{"compound": "OH-terminated amorphous InGaZnO4 (6.9 OH nm⁻²)", "system": "C atom (bonded to 3 H and Ga; one of 3 alike) of intact adsorbed GaMe3, adsorbed at an areal density of 0.86/nm²", "method": "r2SCAN on r2SCAN+rVV10 geometries", "remark": "one small patch, and a learned potential made the glass; the surface is metastable, as it has a lower form; at best metastable, as a reacted form is lower", "Q_Bader of C (ground state) [e]": -0.36, "Bader charge of C with the core hole (hole charge included) [e]": -1.20, "screening electrons gained by the adsorbate with the core hole (Bader count, which overstates charge transfer)": 0.09, "initial-state C 1s CLS range over like atoms (max − min) [eV]": 0.35}
{"compound": "single Zn atom on free-standing monolayer 1H-MoS2 with a V_MoS6 vacancy complex (one Mo and its six S neighbours missing)", "system": "relaxed adsorption geometry", "method": "r2SCAN+rVV10", "net Bader charge of Zn [e]": -0.08, "local magnetic moment on the Zn atom from Hirshfeld partitioning [Bohr magnetons]": 0.00, "total magnetic moment [Bohr magnetons]": 0, "closest Zn–Mo distance [Å]": 2.99}
{"compound": "gaseous COF2", "system": "name: carbonyl fluoride", "method": "CCSD(T)//ωB97X-D3(BJ)", "remark": "not checked against measurements", "EA_ad [eV]": -0.01, "vertical detachment energy (VDE) of the anion [eV]": 1.90}
{"compound": "the gas-phase dissociative ionization e⁻ + BMe2(NMe2) → BMe(NMe2) + CH3⁺ + 2 e⁻", "method": "r2SCAN-D4//ωB97X-D3(BJ)", "remark": "not checked against measurements", "reaction threshold energy from thermochemistry at 0 K [eV]": 14.12}
{"compound": "substitutional Cu on one Al site 2.3 Å below the Al-terminated θ-CuAl2(001) surface", "method": "RPBE on rescaled rev-vdW-DF2 geometries", "remark": "the same calculation in rev-vdW-DF2 missed its lab check on pure metals", "Cu_Al defect formation energy with chemical potentials from solid Cu and solid Al [eV]": 0.21, "segregation energy E_seg with respect to the same type of site at a depth of 4.7 Å (negative if this site is favoured) [eV]": -0.04}
{"compound": "Ge", "space_group": "Fd-3m", "system": "in shear on (001) along [110], other stresses relaxed", "method": "r2SCAN meta-GGA", "lowest phonon frequency on a small supercell's q-grid at shear strain γ = 24.5% (zone-center acoustic modes omitted, negative for an unstable mode) [THz]": 1.81}
{"compound": "bare cubic TaN(100)", "system": "recoil ejection of N from the surface, nitrogen at the very top of the slab, attached through 5 N–Ta bonds, recoiling perpendicularly outward, 0 K, 0.77 nm² cell", "method": "r2SCAN meta-GGA", "remark": "not checked against measurements; r2SCAN probably overstates the slab's magnetism", "single-point removal energy of neutral N with no geometry optimization [eV]": 7.42}
{"compound": "Ta segregant at the coincidence interface between Cu(111) and β-Si3N4(0001)", "system": "solute on the most compressed Cu site, one per 0.50 nm², 9:1 cell match, 0° rotation, Si3N4 strain -0.3% and -0.3%", "method": "r2SCAN meta-GGA", "remark": "not checked against measurements; an idealized interface, with no sites tried inside the Si3N4", "segregation energy relative to a substitutional site in bulk Cu (negative = favorable segregation) [eV]": 0.18}
{"compound": "bixbyite indium oxide", "space_group": "Ia-3", "system": "oxygen monovacancy complexed with hydrogen in an interstitial position, M_tot = 1 μ_B at q = +2, M_tot = 0 μ_B at q = +1, metastable state at q = +1", "method": "DD-r2SCAN", "remark": "one charge is never the lowest (negative U); the pair isn't bound at some charges; from an extrapolated curve; such barriers missed their lab check, and real ones can be far lower", "classical activation energy for electron capture at charge +2, from the CC diagram [eV]": 0.01, "activation barrier for capture of an electron at charge +2, Marcus model [eV]": 0.00}
{"compound": "gas-phase SnF2(OH)2 fragmenting into SnF(OH)2 and atomic fluorine", "method": "ωB97M-V//ωB97X-D3(BJ)", "remark": "not checked against measurements", "bond dissociation energy D_0 [eV]": 4.70}
{"compound": "gas-phase dissociation Mo(NtBu)Br⁻ → Mo(NtBu)⁻ + Br", "method": "ωB97M-V//ωB97X-D3(BJ)", "remark": "not checked against measurements", "energy of dissociation at 0 K [eV]": 4.93}
{"compound": "I⁻ + SnBrI⁺ ion-pair channel of gas-phase SnBrI2 under electron impact", "method": "ωB97M-V//ωB97X-D3(BJ)", "remark": "not checked against measurements", "reaction threshold energy from thermochemistry at 0 K [eV]": 6.99}
{"compound": "gaseous ScCl3(C2H4)⁻", "system": "doublet, anion of: trichloro(ethylene)scandium", "method": "ωB97X-D3(BJ)", "highest Cl Hirshfeld spin population": 0.03, "Hirshfeld spin population on the ethylene ligand": 0.59}
{"compound": "m-hafnium oxide", "system": "hydrogen in an interstitial position complexed with nitrogen in an interstitial position, M_tot = 1 μ_B at q = -1, M_tot = 0 μ_B at q = -2, metastable state at q = -2", "method": "r2SCAN meta-GGA", "remark": "one charge is never the lowest (negative U); the same atoms are lower as another defect; such values missed their lab check", "lattice relaxation energy in charge state -1, starting from the relaxed structure of charge state -2 [eV]": 1.41, "HR factor, q = -1, starting at the q = -2 geometry": 45, "accepting-mode phonon energy ħΩ for charge state -1, along the -1/-2 configuration coordinate [meV]": 27, "lattice relaxation energy in charge state -2, starting from the relaxed structure of charge state -1 [eV]": 1.60, "HR factor, q = -2, starting at the q = -1 geometry": 53, "accepting-mode phonon energy ħΩ for charge state -2, along the -1/-2 configuration coordinate [meV]": 27}
{"compound": "the reaction H2O* + Br* → HBr* + OH* on Mo(111)", "method": "rev-vdW-DF2", "remark": "the saddle is mainly another motion than the bond's breaking", "TS O···H distance (bond cleavage) [Å]": 3.94, "H–Br distance in the transition state, forming bond [Å]": 1.48, "magnitude of the imaginary frequency at the transition state in the rigid-slab approximation [cm⁻¹]": 28, "net atomic Bader charges summed over the adsorbate in the transition state [e]": -0.73, "ZPE correction to the forward barrier [eV]": -0.12}
{"compound": "isolated neutral Mo–Sb atom pair", "system": "lowest state found, impact parameter b = 0, vs. Ecm", "method": "scalar-relativistic ωB97M-V", "remark": "not checked against measurements", "minimum approach distance at an energy of 1000 eV [Å]": 0.705, "minimum approach distance at an energy of 3000 eV [Å]": 0.504}
{"compound": "Ru(0001)-p(2×2)-O (θ = 1/4, hcp sites)", "system": "surface Ru atom (bonded to O and 9 Ru, and to Cl of the adsorbate; 1.1 Å below the adsorbate-free surface's top heavy atom; one of 4 alike) beside reacted SiCl4 (split into Cl2Si (on O and Ru) and 2 × Cl (on Ru)), adsorbed at an areal density of 0.99/nm²", "method": "r2SCAN on r2SCAN+rVV10 geometries", "remark": "other products may be lower", "Q_Bader of Ru (ground state) [e]": 0.34, "Bader charge of Ru with the core hole (hole charge included) [e]": 0.02, "initial-state Ru 3d5/2 CLS range over like atoms (max − min) [eV]": 0.11}
{"compound": "palladium silicide (Pd2Si)", "space_group": "P-62m", "system": "unsupported (0001) film with a thickness of 0.19 nm, made, 1 atomic layer, both faces Pd/Si-terminated and cut 1.75 Å above the next Pd/Si layer", "method": "RPBE on rescaled r2SCAN geometries", "remark": "not checked against measurements", "formation energy per atom relative to the bulk compound at 0 K (chemical potential of excess atoms taken from silicon in the diamond structure) [eV atom⁻¹]": 1.108, "0 K surface excess energy per nominal area with a diamond-cubic silicon reservoir for off-stoichiometric atoms [J/m²]": 1.19}
{"compound": "aqueous acid attack by H3O⁺ on cluster-modeled SiO2 (Si(OH)3-OSi(OH)3) with hydrolytic Si-O bond rupture", "system": "1 further explicit water, etchant at 1 mol/L, associative path", "method": "r2SCAN-D4/SMD//B3LYP-D4", "remark": "this method missed its lab check; in ωB97M-V/SMD it lies below a neighboring minimum, so is no barrier from that side; with so few waters the separated reactants lie too high, so the etchant seems too reactive", "ΔG at 25 °C from the separated reactants to the first transition state (Si–O bond formation with hydrogen transfer) [kJ/mol]": 71.5}
{"compound": "single Si-for-Al substitution in the surface plane of Al3Sc(111) with mixed Al/Sc termination", "method": "rev-vdW-DF2", "h_Si above the clean-surface top atomic plane [Å]": -0.16, "deviation of the silicon atom from the regular lattice position [Å]": 0.16, "shortest d(Si–Sc) [Å]": 2.82, "shortest d(Si–Al) [Å]": 2.85, "net Bader charge of Si [e]": -1.22, "maximal displacement magnitude among host atoms [Å]": 0.08}
{"compound": "H_i defect in amorphous In-Zn oxide, cation ratio In:Zn = 1:2", "method": "HISS + transition-state theory with r2SCAN prefactors", "remark": "a learned potential made the glass; the activation energy is too high, to judge by measurements", "inter-sample standard deviation of the diffusivity activation energy, charge state +1, between 100 and 400 °C [eV]": 0.10}
{"compound": "Ruddlesden-Popper phase Sr3Ti2O7", "system": "(001) film biaxially strained by +0.5%, I4/mmm structure, indexed on the parent RP cell with a ≤ b, single domain, clamped at constant strain, 0 K", "method": "GGA-PBEsol", "remark": "the same calculation in r2SCAN+rVV10 missed its lab check", "average static dielectric constant": 300, "static dielectric constant εs normal to the film plane": 28.2, "static κ along the a axis": 436, "total (electronic + ionic) dielectric constant along b": 436, "static permittivity εc": 28.2}
{"compound": "amorphous In-Ga-Zn oxide (In:Ga:Zn = 4:1:1)", "system": "O atom (bonded to 2 In and 1 Ga at 1.84 to 2.07 Å), defect-free, quenched sample 2", "method": "r2SCAN with semicore states", "remark": "such values missed their lab check; a learned potential made the glass", "¹⁷O C_Q [MHz]": 5.29}
{"compound": "Si(001)-2×1 with H termination", "system": "reaction Ga(CH3)3(g) + H* → Ga(CH3)2* + CH4(g) (exchange with a surface group; the two bonds swap partners) at a surface Si atom, 2.36 nm² supercell", "method": "transition-state theory on HSE06-D3(BJ)//r2SCAN+rVV10 with a CCSD(T) cluster correction", "remark": "not checked against measurements", "base-10 logarithm of the forward reaction rate (s⁻¹ per vacant site) for the gaseous reactant at 1 Torr and 400 °C": -5.5, "base-10 logarithm of the forward reaction rate (s⁻¹ per vacant site) for the gaseous reactant at 1 Torr and 600 °C": -4.0, "base-10 logarithm of the forward reaction rate (s⁻¹ per vacant site) for the gaseous reactant at 1 Torr and 800 °C": -3.0, "base-10 logarithm of the forward reaction rate (s⁻¹ per vacant site) for the gaseous reactant at 1 Torr and 1000 °C": -2.2, "log10 of the rate constant (s⁻¹) for reaction from the adsorbed state at 400 °C": 2.2, "log10 of the rate constant (s⁻¹) for reaction from the adsorbed state at 600 °C": 4.4}